First-principles data

EV93 gives neutral antisite Mg on the La sublattice (site 2 of 4) in MgLa₉Sn₂ (P4/mmm, no. 123) (24-atom cell) a density of states within about 0.4 eV of the Fermi level of 1.306 states/eV per atom.